According to PET-OMat-S (machine-learned potential), Fe8Cd (I4/mmm) has a lowest optical phonon frequency at Γ (imaginary shown as negative) of 82.12 cm⁻¹. At the PET-OMat-S (machine-learned potential) level, orthorhombic Ga3N8Sc5 (Cmm2) (remark: without LO-TO splitting) shows a highest Γ-point phonon frequency of 666 cm⁻¹.